Simulation summary

Q: What does GGA-PBEsol give for the band of the torsion of SiH bonded to Si (mixed with the bend of H bonded to two Si; one mode per cell) at the reacting site after the step SiH2Cl* → SiH* + HCl(g) (at two bonded surface atoms (Si-SiH2Cl and Si-H)) on otherwise H-saturated Si(110) surface (1.3 nm² cell) (remark: the product may have lower forms)?
A: The ν̃_harm is 478 cm^-1.

Task: estimate the r²SCAN result for a C–Sn defect pair (C_{Si}–Sn_{Si}) in quartz (silica) (space group P3_221) (charge 0, C1 symmetry, local vibrational mode: the 2nd highest of 5, in a phonon gap) (remark: its lab check passed, but had no case like this; the structure may be metastable in r2SCAN).
Answer: ν_harm 1008 cm^-1, harmonic vibrational wavenumber after ¹²C → ¹³C isotopic substitution of the defect's C 991 cm^-1 and harmonic wavenumber ν̃ with a nearby oxygen-16 atom replaced by oxygen-18 978 cm^-1